{"compound": "rutile-type SiO2", "method": "DFT-PBE", "remark": "doubtful", "E − E(C2) [meV atom⁻¹]": 155.2}